RPBE//rev-vdW-DF2 predicts that the reaction cyclo[C(CC)CHCHC(CH)CHCH]* → cyclo[C(C)CHCHC(CC)CHCH]* + H* on Ru(0001) has an activation barrier from the adsorbed reactant of 0.61 eV.

r²SCAN+rVV10//rev-vdW-DF2 gives Al(C2H5)3Cl(ads) → Al(C2H5)3(ads) + Cl(ads) on Al-terminated Al3Ta(110) (remark: the same calculation in rev-vdW-DF2 missed its lab check; the barrier may be too low, as DFT didn't follow the whole path) an activation barrier from the adsorbed reactant of 0.57 eV.

optB88-vdW//rev-vdW-DF2 gives CH3N* → CH2N* + H* on Ni/Si-terminated NiSi(111) (remark: the same calculation in rev-vdW-DF2 missed its lab check) an activation barrier from the adsorbed reactant of 1.04 eV.

RPBE//rev-vdW-DF2 gives NH2(ads) → NH(ads) + H(ads) on Mo(110) with a preadsorbed NH density of 7.1 nm⁻² (surface cell area 1.12 nm²) (remark: the layer has a lower arrangement that the search missed; the barrier may be too high, as the path starts above the reactants' lowest state; the layer rearranges into a lower form than its reference; the search may have missed a lower arrangement of the layer) an activation barrier from the adsorbed reactant of 0.63 eV and an energy of the transition state less that on the clean surface, both relative to the gas of 0.30 eV.

optB88-vdW//rev-vdW-DF2 predicts that CCCCC(a) → CCC(a) + C2(a) at the Si-terminated NiSi2(111) surface (remark: the same calculation in rev-vdW-DF2 missed its lab check; the surface itself rearranges) has an activation barrier from the adsorbed reactant of 1.02 eV.

RPBE//rev-vdW-DF2 gives the reaction Mo((CH3)3CNH2)N* → MoN* + (CH3)3CNH2* on Mo/N-terminated β-Mo2N(001) (remark: the saddle has no imaginary mode on a rigid slab; an earlier saddle may be higher; the saddle is mainly another motion than the bond's breaking) an activation barrier from the adsorbed reactant of 0.98 eV.

optB88-vdW//rev-vdW-DF2 gives SiFI2(ads) → SiFI(ads) + I(ads) on Si-terminated TaSi2(10-12) (remark: the same calculation in rev-vdW-DF2 missed its lab check) an activation barrier from the adsorbed reactant of 0.11 eV.

RPBE//rev-vdW-DF2 predicts that C2H2* -> 2 CH* on Si-terminated tetragonal WSi2(112) (remark: the surface itself rearranges) has an activation barrier from the adsorbed reactant of 1.00 eV and an energy of the transition state relative to the gas-phase reactant of -0.59 eV.

r²SCAN+rVV10//rev-vdW-DF2 gives the surface reaction Al(N(CH3)2)F(ads) → Al(N(CH3)2)(ads) + F(ads) on Al3Ti(110) with Al termination (remark: the same calculation in rev-vdW-DF2 missed its lab check) an activation barrier from the adsorbed reactant of 1.14 eV.

RPBE//rev-vdW-DF2 predicts that Hf(NH)Br* → HfNBr* + H* on Hf/N-terminated HfN(100) (remark: the program warned about an electronic state; the barrier may be too low, as DFT didn't follow the whole path) has an activation barrier from the adsorbed reactant of 1.13 eV.

rev-vdW-DF2 gives dissociation of adsorbed SiCl4 into adsorbed SiCl3 and an adsorbed Cl atom on Ni-terminated δ-Ni2Si(100) (axes b < a < c) (remark: this method missed its lab check; the saddle is mainly another motion than the bond's breaking) an activation barrier from the adsorbed reactant of 0.40 eV and an energy of the transition state relative to the gas-phase reactant of -0.55 eV.

rev-vdW-DF2 predicts that SiBr2I(ads) → SiBrI(ads) + Br(ads) on Si-terminated Mo3Si(110) (remark: this method missed its lab check) has an activation barrier from the adsorbed reactant of 0.26 eV.

r²SCAN+rVV10//rev-vdW-DF2 predicts that COOH(ads) → CO2(ads) + H(ads) on Al-terminated θ-phase CuAl2(001) (remark: the same calculation in rev-vdW-DF2 missed its lab check) has an activation barrier from the adsorbed reactant of 1.02 eV.

rev-vdW-DF2 predicts that the elementary step AlH2(N(CH3)2)* → AlH2* + N(CH3)2* over the Al/Ni-terminated NiAl(110) slab (remark: this method missed its lab check) has an activation barrier from the adsorbed reactant of 1.04 eV and an energy of the transition state relative to the gas-phase reactant of -1.35 eV.

r²SCAN+rVV10//rev-vdW-DF2 predicts that the reaction Rh(CH2CHCH)* → Rh* + CH2CHCH* on Si-terminated MnP-type RhSi(011) (axes b < a < c) (remark: the same calculation in rev-vdW-DF2 missed its lab check; DFT didn't follow the whole path) has an activation barrier from the adsorbed reactant of 0.46 eV.

rev-vdW-DF2 gives the decomposition of SiHN(CH3)2* into SiN(CH3)2* and H* over Si/Ti-terminated TiSi2(131) in the C54 phase (lattice constants ordered a < b < c) (remark: this method missed its lab check) an activation barrier from the adsorbed reactant of 0.49 eV.

optB88-vdW//rev-vdW-DF2 gives AlHF2* → AlHF* + F* on Al/Rh-terminated RhAl(110) (remark: the same calculation in rev-vdW-DF2 missed its lab check) an activation barrier from the adsorbed reactant of 1.07 eV and an energy of the transition state relative to the gas-phase reactant of -1.49 eV.

r²SCAN+rVV10//rev-vdW-DF2 gives Ti(NH3)F2* → Ti(NH2)(HF)F* on N/Ti-terminated TiN(100) (remark: the same calculation in rev-vdW-DF2 missed its lab check; probably too high; only an estimate, as no saddle converged) an activation barrier from the adsorbed reactant of 2.29 eV.

rev-vdW-DF2 gives CH2OH(ads) → HCHO(ads) + H(ads) on Si-terminated Mo5Si3(110) (remark: this method missed its lab check) an activation barrier from the adsorbed reactant of 0.75 eV.

RPBE//rev-vdW-DF2 predicts that the reaction IrF* → Ir* + F* on Ir(211) precovered with 7.3 CO per nm² (surface cell area 1.09 nm²) (remark: the layer rearranges into a higher form than its reference, and a lower one may exist; the layer has a lower arrangement that the search missed) has an activation barrier from the adsorbed reactant of 0.88 eV.

rev-vdW-DF2 gives the reaction Al(Me-amd)(C2H5)2* → Al(C2H5)2* + Me-amd* on Al/Ir-terminated IrAl(110) (Me-amd: N,N'-dimethylacetamidinate) (remark: this method missed its lab check) an activation barrier from the adsorbed reactant of 0.21 eV and an energy of the transition state relative to the gas-phase reactant of -1.93 eV.

RPBE//rev-vdW-DF2 gives SiF3CH3(a) → CH3(a) + SiF3(a) at the Si-terminated CoSi2(111) surface (remark: the reactant is unbound in this method, so this means little) an activation barrier from the adsorbed reactant of 2.45 eV.

rev-vdW-DF2 predicts that the splitting of adsorbed HN(CH3)2 into adsorbed N(CH3)2 and one hydrogen adatom on the silicon-terminated (10-11) plane of hexagonal MoSi2 (remark: this method missed its lab check) has an activation barrier from the adsorbed reactant of 0.91 eV and an energy of the transition state relative to the gas-phase reactant of -0.37 eV.

optB88-vdW//rev-vdW-DF2 gives the reaction star-C4* → CCC* + C* on Co/Si-terminated CoSi(100) (star-C4: three bare carbon atoms around a fourth) (remark: the same calculation in rev-vdW-DF2 missed its lab check) an activation barrier from the adsorbed reactant of 1.44 eV.